DFT-r2SCAN gives amorphous Ga$_{0.31}$Zn$_{0.3}$Sn$_{0.24}$In$_{0.15}$O$_{1.47}$ (remark: a learned potential made the glass) a static dielectric constant of 12.734.
DFT-r2SCAN predicts that amorphous silicon aluminum oxynitride (Al/(Si+Al) = 0.47, N/(N+O) = 0.22) (remark: a learned potential made the glass) has a static dielectric constant of 7.103.